optB88-vdW predicts that Ag5La [P6/mmm] has an electronic density of states near the Fermi level (within about 0.2 eV) of 0.631 states/eV per atom.
GGA-PBEsol predicts that F4LiMgTl [I4mm] has a formation energy of -2.71 eV atom⁻¹.
r²SCAN predicts that AgAuCa2 [P4/mmm] has an electronic density of states near the Fermi level (within about 0.2 eV) of 0.685 states/eV per atom, a ⟨vF⟩ of 6.358 10⁵ m/s, a polarization-averaged intraband plasma energy of 6.412 eV, a free-carrier plasma energy in the ab plane of 6.508 eV, a Drude plasma frequency for light polarized along c of 6.215 eV and a ρ0λ averaged over transport directions of 9.536 10⁻¹⁶ Ω m².
MACE-MPA-0 (machine-learned potential) gives CuRhW2 [I4/mmm] a V/N of 14.5 Å³ per atom.
GGA-PBEsol gives LaYPd2 [P4/mmm] a ΘD (elastic) of 198.8 K.
HSE gives MgCd2AsClI2 [Pm] (on the lattice of MgZn2AsClI2) (remark: without LO-TO splitting) a highest optical phonon frequency at Γ of 332 cm-1.
MS-PBEl gives Mg3Nb2Pt6Ta [Cmmm] a V/N of 15.7 Å³ per atom.
r²SCAN predicts that AuBiSr [F-43m] has a length of lattice vector a of 7.135 Å, a density ρ of 9.024 g cm⁻³, an average nearest-neighbor distance ⟨dNN⟩ of 3.090 Å and an average nearest-neighbor distance around Bi (CN = 4) of 3.090 Å.
r2SCAN+D3(BJ) gives Hf2V2W3 [R-3m] a V/N of 16.2 Å³ per atom.
HSE gives B3CCo8 [P422] (remark: doubtful: it relaxed to a cell whose proportions differ from the given one's by over 8%) a softest optical mode frequency at q = 0 (negative if unstable) of -642.9 cm-1.
mBJ predicts that CsNaPdH2 [I4mm] has a conduction-band effective mass of 0.47 m_0.
rVV10 gives Pt2SSe5Sn [P3m1] a V/N of 22.9 Å³ per atom.